Simulation summary

We ran hybrid DFT (HSE06) on a Li interstitial defect next to a La-on-Hf substitution in monoclinic HfO2 (charge +2, spin 1, about C1 symmetry, nucleus: Hf with 7 O at 2.04 to 2.20 Å and 1 Li at 2.51 Å, 2.08 Å from the atom with the most spin) (remark: the isotropic part lacks core polarization) and found that its isotropic ¹⁷⁷Hf hyperfine coupling a is -11.7 MHz and its axial ¹⁷⁷Hf hyperfine coupling b (A∥ = a + 2b) is 0.39 MHz.